Computed values

DFT-PBEsol predicts that Ga on Zn's site in zinc-blende ZnSe (space group F-43m) (charge +1) has a distance from Ga to Se (the 4 nearest Se) of 2.43 Å and a stretching force constant between Ga and Se (the 4 nearest Se) of 5.3 eV/Å².